Simulation summary

[GFN1-xTB (tight binding)] Al4P3As (Amm2), +2.4% uniaxial strain along [010]: energy relative to the unstrained cell = 3.427 meV/atom, uniaxial stress, positive in tension = 2.077 GPa
[CHGNet 0.3.0 (machine-learned potential)] orthorhombic PtNi2Al3 (Fmm2): volume = 13.7 Å³ per atom
[PET-OMAD-S (machine-learned potential)] orthorhombic AuAg2Sn (Pmm2) (remark: without LO-TO splitting): highest zone-center phonon = 175 cm⁻¹
[PET-OMat-S (machine-learned potential)] TiVSnS6, two-dimensional structure, biaxial strain ε_∥ = +2%: energy relative to the unstrained cell = 6.494 meV/atom, mean in-plane stress, positive in tension = 1.405 N/m
[PBEsol] Mn3Ni2AgP3 (Amm2), +1.6% biaxial strain in the (001) plane: volume = 12.2 Å³ per atom
[PBE] niccolite (nickel monoarsenide): formation energy = -0.29 eV per atom; vs observed: formation enthalpy -72 kJ/mol, or -0.373 eV/atom (hexagonal, 298 K)
[SevenNet-0 (machine-learned potential)] WC-type NbN (P-6m2), +0.75% biaxial strain in the (0001) plane (remark: without LO-TO splitting): highest zone-center phonon = 570 cm⁻¹
[PBEsol] chalcopyrite CuBS2, (001)-plane biaxial strain: +0.5%: energy relative to the unstrained cell = 0.239 meV/atom
[PBEsol] rhombohedral octalithium plumbate (R-3), uniaxial [0001] strain of +1.6%, laterally clamped: computed smallest direct gap = 2.540 eV
[GFN1-xTB (tight binding)] trigonal ordered W0.5Mo0.5Se2 (P-3m1), (0001)-plane biaxial strain: +3%: volume = 20.3 Å³ per atom
[PET-OMAD-S (machine-learned potential)] Ruddlesden-Popper Ba2ZrS4, (001)-plane biaxial strain: -1%: lowest optical phonon at the zone centre (negative if imaginary) = 56.08 cm⁻¹
[EAM (force field)] L12 TaCo3, (111)-plane biaxial strain: -1.5%: energy relative to the unstrained cell = 7.495 meV/atom, mean in-plane stress, positive in tension = -6.684 GPa
[LDA] monoclinic CdMnSeTe (Cm): magnetic moment = 1.25 μB per atom
[PBE] hexagonal Sm3Fe13B2 (P6/mmm): formation energy = -0.12 eV per atom
[HSE06] monoclinic ScGa3O6 (Cm), (001)-plane biaxial strain: +2.4%: computed smallest direct gap = 4.448 eV
[PET-OMAD-S (machine-learned potential)] tetragonal RhCuAl4 (I422): volume = 14.8 Å³ per atom
[r2SCAN] triclinic In3Al2P4Sb (P1), using the In3Al2As4Sb cell parameters: lowest optical phonon at the zone centre (negative if imaginary) = 61.02 cm⁻¹
[revPBE] trigonal PtNi2Si6 (P-3m1) (remark: doubtful: it includes the strain energy of another functional's geometry): formation energy = -0.31 eV per atom
[PBEsol] tetragonal AgInV2O6 (P4/mmm), under 8 GPa: volume = 10.3 Å³ per atom
[PET-OMAD-S (machine-learned potential)] tetragonal ZrNbCN (P4/mmm), P4/mmm ordering, 67% unlike pairs: energy relative to the P4mm order with 17% unlike pairs = 35.29 meV/atom
[PBE] rutile titanium(IV) oxide, biaxially strained by +2.25% in the (001) plane, cell otherwise fixed: computed smallest direct gap = 1.861 eV; vs observed: unstrained TiO2 (rutile, P42/mnm): smallest direct gap 3.2 eV
[RPBE] rhombohedral CdMnSe2 (R-3m): density of states within about 0.4 eV of the Fermi level = 0.123 states/eV per atom, largest spin moment on one atom = 4.296 μB
[PBE] K2GeBr6 (P4/mnc): computed band gap = 0.98 eV
[PBEsol] tetragonal Mg2ScTaO6 (P4/mmm) (remark: without LO-TO splitting): highest zone-center phonon = 836 cm⁻¹